Computed values

compound  case  theory  remark  result
methylated a-SiO<sub>2</sub> slab modeling SiOCH, bearing 2.8 Si-CH<sub>3</sub> groups and 1.4 OH groups per nm²  bis(hexafluoroacetylacetonato)copper adsorbed on a full inhibitor layer of (dimethylamino)trimethylsilane (bound by SiMe3(NMe2) + H* → SiC3H9* + C2H7N; 0.7 per nm²), 1.45 nm² cell  transition-state theory on HSE06-D3(BJ)//r2SCAN+rVV10  not checked against measurements; crowded by its periodic images; one patch of a glass that a learned potential made; the slab may have a lower form; with estimated vibrations  Arrhenius activation energy of molecular desorption (250 °C) 0.76 eV; log10 of the rate constant of molecular desorption in s⁻¹ (150 °C) 9.5; log10 of the rate constant of molecular desorption in s⁻¹ (250 °C) 11.2; log10 of the rate constant of molecular desorption in s⁻¹ (350 °C) 12.4
amorphous HfO2 with 6.7 F per nm²  bis(ethylcyclopentadienyl)ruthenium adsorbed on a full inhibitor layer of aniline (bound by aniline → aniline*; 3.3 per nm²), less one molecule per cell,, 1.19 nm² cell  transition-state theory on HSE06-D3(BJ)//r2SCAN+rVV10  not checked against measurements; one patch of a glass that a learned potential made; the slab has a lower form; with estimated vibrations  Arrhenius activation energy of molecular desorption (250 °C) 1.11 eV; log10 of the rate constant of molecular desorption in s⁻¹ (150 °C) 4.9; log10 of the rate constant of molecular desorption in s⁻¹ (250 °C) 7.5; log10 of the rate constant of molecular desorption in s⁻¹ (350 °C) 9.2
bare W(110)  dicarbonyl(methylcyclopentadienyl)(nitrosyl)molybdenum adsorbed on a full inhibitor layer of butanethiol (bound by BuSH → C4H9S* + ½ H2; 6.1 per nm²), less one molecule per cell,, 1.48 nm² cell  transition-state theory on r2SCAN+rVV10  not checked against measurements; it binds more strongly between the inhibitors; the reference layer relaxed to a lower form; with estimated vibrations  Arrhenius activation energy of molecular desorption (250 °C) 0.54 eV; log10 of the prefactor of molecular desorption in s⁻¹ (250 °C) 17.9; log10 of the rate constant of molecular desorption in s⁻¹ (150 °C) 11.5; log10 of the rate constant of molecular desorption in s⁻¹ (250 °C) 12.7